SrMgAg2Zn2 [P-3m1] by DFT-r2SCAN → volume 21.7 Å³ per atom
InBiTe2 [R3m] by DFT-PBEsol → volume 33.1 Å³ per atom
PtSnTe3S [P3m1], +1% uniaxial strain along [11-20] by rVV10 → volume 27.1 Å³ per atom
In4N3P [P-43m] by DFT-r2SCAN → volume 17.8 Å³ per atom